First-principles data

dissociative attachment process e + HfCl2(NH2) → Cl⁻ + HfCl(NH2) in the gas phase / ωB97M-V//ωB97X-D3(BJ) (remark: not checked against measurements; the spin-orbit correction may lower a closed shell slightly too much) / E_th (thermochemical, 0 K): 1.55 eV
gas-phase dissociative electron attachment e⁻ + YCl2(OEt) → YCl(OEt)⁻ + Cl / B2GP-PLYP-D3(BJ)//ωB97X-D3(BJ) (remark: not checked against measurements) / E_th (thermochemical, 0 K): 4.17 eV
gas-phase electron-impact dissociative ionization e + TeF3 → TeF2⁺ + F + 2e / B2GP-PLYP-D3(BJ)//ωB97X-D3(BJ) (remark: not checked against measurements) / E_th (thermochemical, 0 K): 12.42 eV
gas-phase dissociative ionization e⁻ + Sn(OtBu)4 → Sn(OtBu)3⁺ + OtBu + 2 e⁻ / PBE0-D3(BJ)//ωB97X-D3(BJ) (remark: not checked against measurements) / E_th (thermochemical, 0 K): 9.97 eV
the gas-phase dissociative electron attachment e⁻ + Ge2H4 → GeH2GeH + H⁻, parent molecule: digermene / CCSD(T)//ωB97X-D3(BJ) (remark: not checked against measurements) / E_th (thermochemical, 0 K): 2.26 eV
the gas-phase dissociative electron attachment e⁻ + NiOBr → NiBr⁻ + O / r²SCAN-D4//ωB97X-D3(BJ) (remark: not checked against measurements; a ground state's spin is unsure) / E_th (thermochemical, 0 K): 2.52 eV
gas-phase dissociative electron attachment e⁻ + GeMe3(SiH3) → GeMe2(SiH3) + CH3⁻ / ωB97M-V//ωB97X-D3(BJ) (remark: not checked against measurements) / E_th (thermochemical, 0 K): 3.24 eV
the gas-phase dissociative ionization e⁻ + GaF3(SMe2) → GaF3⁺ + Me2S + 2 e⁻ / r²SCAN-D4//ωB97X-D3(BJ) (remark: not checked against measurements) / E_th (thermochemical, 0 K): 14.90 eV
dissociative attachment process e + NiOBr → O⁻ + NiBr in the gas phase / CCSD(T)//ωB97X-D3(BJ) (remark: not checked against measurements) / E_th (thermochemical, 0 K): 2.06 eV
the gas-phase dissociative electron attachment e⁻ + AlH(OH)2 → Al(OH)2⁻ + H / ωB97M-V//ωB97X-D3(BJ) (remark: not checked against measurements) / E_th (thermochemical, 0 K): 2.23 eV
the gas-phase dissociative ionization e⁻ + MgClI → MgI⁺ + Cl + 2 e⁻ / PBE0-D3(BJ)//ωB97X-D3(BJ) (remark: not checked against measurements) / E_th (thermochemical, 0 K): 12.09 eV
gas-phase dissociative ionization e⁻ + AsMe2Ph → AsMePh⁺ + CH3 + 2 e⁻ / r²SCAN-D4//ωB97X-D3(BJ) (remark: not checked against measurements) / E_th (thermochemical, 0 K): 9.63 eV
the gas-phase ion-pair formation e⁻ + Ni(CO)3 → Ni(CO)2⁻ + CO⁺ + e⁻ / r²SCAN-D4//ωB97X-D3(BJ) (remark: not checked against measurements; the double hybrid and the other functionals disagree) / E_th (thermochemical, 0 K): 14.76 eV
process WH2F4(g) + e⁻ → WHF4(g) + H⁺(g) + 2e⁻ / CCSD(T)//ωB97X-D3(BJ) (remark: not checked against measurements) / E_th (thermochemical, 0 K): 15.69 eV
the gas-phase ion-pair formation e⁻ + CBrI3 → CI3⁺ + Br⁻ + e⁻ / r²SCAN-D4//ωB97X-D3(BJ) (remark: not checked against measurements) / E_th (thermochemical, 0 K): 6.09 eV
the gas-phase dissociative ionization e⁻ + MnO3 → MnO2⁺ + O + 2 e⁻ / CCSD(T)//ωB97X-D3(BJ) (remark: not checked against measurements; some of this molecule's thresholds have a large triples correction; spin-contaminated; a ground state's spin is unsure) / E_th (thermochemical, 0 K): 14.14 eV
gas-phase dissociative electron attachment e⁻ + SnMe3(OCH2CF3) → SnMe2(OCH2CF3)⁻ + CH3 / B2GP-PLYP-D3(BJ)//ωB97X-D3(BJ) (remark: not checked against measurements) / E_th (thermochemical, 0 K): 0.60 eV
gas-phase dissociative electron attachment e⁻ + Nb(NMe2)4 → Nb(NMe2)3⁻ + NMe2 / ωB97M-V//ωB97X-D3(BJ) (remark: not checked against measurements; a ground state's spin is unsure) / E_th (thermochemical, 0 K): 3.36 eV
gas-phase ion-pair formation e⁻ + GaMe2(nBu) → GaMe2⁺ + nBu⁻ + e⁻ / PBE0-D3(BJ)//ωB97X-D3(BJ) (remark: not checked against measurements) / E_th (thermochemical, 0 K): 9.01 eV
the gas-phase dissociative electron attachment e⁻ + TiCp(OMe)3 → Ti(OMe)3 + Cp⁻ / ωB97M-V//ωB97X-D3(BJ) (remark: not checked against measurements) / E_th (thermochemical, 0 K): 1.05 eV
gas-phase ion-pair formation e⁻ + W(NtBu)(NMe2) → W(NtBu)⁺ + NMe2⁻ + e⁻ / ωB97M-V//ωB97X-D3(BJ) (remark: not checked against measurements; a ground state's spin is unsure) / E_th (thermochemical, 0 K): 9.61 eV
gas-phase dissociative electron attachment e⁻ + Pt(CO)2(CNMe) → Pt(CO)2 + CNMe⁻ (as loosely held pieces), CNMe: methyl isocyanide / PBE0-D3(BJ)//ωB97X-D3(BJ) (remark: not checked against measurements) / E_th (thermochemical, 0 K): 1.63 eV
the gas-phase ion-pair formation e⁻ + Si2H5 → SiH2⁻ + SiH3⁺ + e⁻ / CCSD(T)//ωB97X-D3(BJ) (remark: not checked against measurements) / E_th (thermochemical, 0 K): 9.41 eV
dissociative attachment process e + RhOI2 → I⁻ + RhOI in the gas phase / PBE0-D3(BJ)//ωB97X-D3(BJ) (remark: not checked against measurements) / E_th (thermochemical, 0 K): -0.96 eV
gas-phase dissociative electron attachment e⁻ + SbMe2(iPr) → SbMe(iPr)⁻ + CH3 / CCSD(T)//ωB97X-D3(BJ) (remark: not checked against measurements) / E_th (thermochemical, 0 K): 1.50 eV
gas-phase ion-pair formation e⁻ + RuCpCl(CO) → RuCl(CO)⁻ + Cp⁺ + e⁻ / PBE0-D3(BJ)//ωB97X-D3(BJ) (remark: not checked against measurements) / E_th (thermochemical, 0 K): 9.71 eV
process SnClI(g) + e⁻ → SnCl(g) + I⁺(g) + 2e⁻ / B2GP-PLYP-D3(BJ)//ωB97X-D3(BJ) (remark: not checked against measurements) / E_th (thermochemical, 0 K): 13.04 eV
gas-phase electron-impact dissociative ionization e + TaClBr2 → TaBr2⁺ + Cl + 2e / CCSD(T)//ωB97X-D3(BJ) (remark: not checked against measurements; a ground state's spin is unsure) / E_th (thermochemical, 0 K): 12.33 eV
gas-phase dissociative electron attachment e⁻ + BH(OEt) → BH⁻ + OEt / ωB97M-V//ωB97X-D3(BJ) (remark: not checked against measurements; a structure keeps a stray imaginary mode) / E_th (thermochemical, 0 K): 4.85 eV
gas-phase ion-pair formation e⁻ + CoH(chd) → Co(chd)⁺ + H⁻ + e⁻, chd: 1,3-cyclohexadiene / B2GP-PLYP-D3(BJ)//ωB97X-D3(BJ) (remark: not checked against measurements; spin-contaminated) / E_th (thermochemical, 0 K): 7.74 eV
the gas-phase ion-pair formation e⁻ + Hf(NCO)2 → Hf(NCO)⁺ + NCO⁻ + e⁻ / CCSD(T)//ωB97X-D3(BJ) (remark: not checked against measurements) / E_th (thermochemical, 0 K): 8.61 eV
the gas-phase dissociative electron attachment e⁻ + Mo(NtBu)2H2 → Mo(NtBu)2H⁻ + H / B2GP-PLYP-D3(BJ)//ωB97X-D3(BJ) (remark: not checked against measurements; a ground state's spin is unsure) / E_th (thermochemical, 0 K): 2.12 eV